DFT results

1. reaction OH* → H* + O* on Ni/Si-terminated NiSi(010) (axes b < a < c): r2SCAN+rVV10//rev-vdW-DF2 (remark: not checked against measurements) reaction energy (each species adsorbed separately) -0.55 eV
2. slab model of the orthorhombic Pca21 HfO2 (100) surface (free-standing, 6 cation layers), c-axis polarization, NH-for-O substitution on both sides of the slab (1 per side, cell area 25 Å²): r2SCAN+rVV10 (remark: not checked against measurements) mean cation Bader charge in cation layer 1 (counted from the surface, mean of both faces) 2.54 e, mean cation Bader charge in cation layer 2 (counted from the surface, mean of both faces) 2.66 e, mean cation Bader charge in cation layer 3 (counted from the surface, mean of both faces) 2.66 e
3. Zr_N in free-standing monolayer β-ZrNCl: dielectric-dependent range-separated hybrid r2SCAN (remark: a further charge may be stable) most stable charge with Fermi level in mid gap 2 e, highest stable charge 2 e, lowest stable charge 0.00 e
4. a-In–Ga–Zn–O with cation ratio In:Ga:Zn = 3:1:2, O atom (bonded to 2 In and 1 Zn; 2.79 Å from the defect) at an O vacancy holding one H (charge +1; as H on metal; the missing O was bonded to 1 In and 3 Zn; nearest metals Zn at 2.0 Å, In at 2.1 Å, Zn at 2.4 Å, Zn at 2.5 Å and Zn at 3.4 Å): DFT-r2SCAN (remark: not checked against measurements; a learned potential made the glass; without the cell's charged background, about 0.2 eV higher per unit of positive charge; with the core hole its sign may differ) initial-state O 1s binding-energy shift (relative to its element's mean in the defect-free film) 0.15 eV, initial-state O 1s binding-energy shift (relative to the same atom without the defect) 0.11 eV
5. reaction Pt(CH3)3(Cp)* + H* → Pt(CH3)3* + CpH* on Si-terminated PtSi(011) (axes b < a < c): optB88-vdW//rev-vdW-DF2 (remark: the same calculation in rev-vdW-DF2 missed its lab check; the path may rise further; a much lower path may exist; only an estimate, as no saddle converged) activation barrier from the separately adsorbed reactants 1.28 eV
6. ZnInGaO4 (R3m), Nb on Zn's site, in the growth that favours it most, with chemical potentials relative to the elements of -2.75 eV for Nb and -0.21 eV for Zn: r2SCAN with HSE06 band edges + a polaron self-interaction correction (remark: not checked against measurements) formation energy with Fermi level at valence band top (charge +2) -4.67 eV
7. α-cristobalite SiO2(101) (4.9 single silanols per nm²) with adsorbed XeF2, coverage 0.61 per nm², reacted: split into XeOHF (with OH from the surface, unbound) and F (on Si), 1 Xe-F bond opened: ωB97M-V//r2SCAN+rVV10 (remark: the same calculation in r2SCAN+rVV10 missed its lab check; other products may be lower) reactive adsorption energy from the gas (negative if exothermic) -0.72 eV
8. GaAs (F-43m) with Si replacing 3.7% of the As atoms (8.1×10²⁰ cm⁻³), neutral dopants arranged periodically, cell fixed to the undoped r2SCAN cell: DFT-r2SCAN (remark: the same calculation in HSE06 missed its lab check) change from spin-orbit coupling in the optical effective mass (undoped host with as many holes in rigid bands) 23 %